| Compound | Symmetry | System | observed | Method | Remark | Result |
|---|---|---|---|---|---|---|
| Mg4SnSi3N8 | R3m | - | - | DFT (PBE) | - | density ρ 3.610 g/cm³; mean nearest-neighbour distance 1.835 angstrom; a 6.355 angstrom; lattice parameter c 16.27 angstrom; mean Sn–neighbor distance (4 nearest neighbors) 2.101 angstrom; mean Si–neighbor distance (4 nearest neighbors) 1.853 angstrom |
| Al₂GaN₄Sc | Pm | - | - | DFT (PBEsol) | - | cell volume per atom 11.6 A^3/atom |
| C₃Ta₂Ti | Immm | - | - | DFT-LDA | doubtful: it includes the strain energy of another functional's geometry | ΔH_f -0.81 eV atom⁻¹ |
| CaNi4PbSi2 | P-6m2 | Cu substituting for Ni (7-fold site), 1 in 16 | - | DFT (PBEsol) | - | a 3.903 angstrom; lattice parameter c 9.459 angstrom; avg. dopant–NN distance (7 neighbors) 2.476 angstrom; relative change in mean atomic volume 0.425 % |
| Al₂AsGaSb₂ | P3m1 | (11-20)-oriented surface, 6.4 Å thick film | - | HSE06@PBE | - | ionization potential (IP) 5.28 eV |
| gallium monophosphide (GaP) | R-3m | neutral gallium vacancy defect (VGa), 28-atom simulation cell, P-rich chemical potentials | - | PET-MAD-S 1.6 (machine-learned potential) | - | E_form 2.03 eV |
| potassium hexafluoroplatinate (K₂PtF₆) | P-3m1 | oxygen on the fluorine site (OF), 16.7% O substitution | - | rVV10 | - | net spin magnetisation per cell 1 Bohr magnetons; largest local spin magnetic moment μ_spin 0.517 Bohr magnetons |
| Ga2SeS | R3m | sheet, 1 layer | - | HSE06@PBE | - | calculated bandgap 2.96 eV |
| AsCNb₂ MAX phase | - | neutral arsenic vacancy defect (VAs), 32-atom host supercell, chemical potentials taken from the elemental phases | - | r2SCAN+rVV10 | - | E_form 2.64 eV |
| Al₃InSb₄ | P-43m | neutral hydrogen in an interstitial position (Hᵢ), 32-atom host supercell, chemical potentials taken from the elemental phases | - | MACE-MPA-0 (machine-learned potential) | - | E_form 0.89 eV |
| CdGa₃InMgO₈ | R3m | - | - | PW91 | doubtful | harmonic average of the effective mass of holes over crystal directions 3.663 m₀ |
| diboron trioxide (B₂O₃) | R-3c | free-standing 2D crystal, number of layers: 1 | - | SCAN | - | electron affinity (EA) 1.32 eV |
| α-PbO2-type SnO2 | Pbcn | (100) surface, 7.2 Å film | - | PW91 | doubtful: it includes the strain energy of another functional's geometry | surface energy σ 1.64 J/m^2 |
| carborundum (SiC) | Pm | - | SiC (hexagonal, P63mc): density = 3.17 g/cm³ (single crystal) | DFT (PBE) | - | density ρ 3.017 g/cm³; mean nearest-neighbour distance 1.801 angstrom; a 5.605 angstrom; b 3.019 angstrom; lattice parameter c 10.44 angstrom; interaxial angle β in the conventional cell 90.45 ° |
| 3R-MoSSe | R3m | chlorine on the selenium site (ClSe), 8.33% Cl substitution | - | PBE+D3(BJ) | - | a 3.206 angstrom; lattice parameter c 18.40 angstrom; avg. dopant–NN distance (3 neighbors) 2.483 angstrom; relative change in mean atomic volume -0.559 % |
| CdCl₄Mg | C2/m | free-standing 2D crystal, 3 layers thick | - | PBE+D3(BJ) | - | mean nearest-neighbour distance 2.543 angstrom; thickness between the outermost atoms 14.61 angstrom; avg. interlayer spacing 5.871 angstrom |